{"compound": "Ir(111) surface with a quarter monolayer of fcc-hollow O ((2×2) ordered) after taking up 23.6 F per nm²", "system": "removal of one surface atom as IrF6(g), 1.02 nm² cell", "method": "rev-vdW-DF2//r2SCAN+rVV10", "remark": "not checked against measurements; a rebuilt layer, which a real surface needn't reach; an upper bound", "lowest removal energy found among the sites, with any ligands supplied by the surface [eV]": 1.43}
{"compound": "Ge(100)-(2×1):H with one H per dimer atom", "system": "etch step (*Ge)GeBr3 → *GeBr + GeBr2(g) (GeBr2 leaving; once the site has reacted with 2 HBr), 1.28 nm² cell", "method": "rev-vdW-DF2//r2SCAN+rVV10", "remark": "r2SCAN+rVV10 missed its lab check on desorption; may include the relief of strain in an etched pit", "reaction energy E_rxn with the separated products as the final state [eV]": 0.88}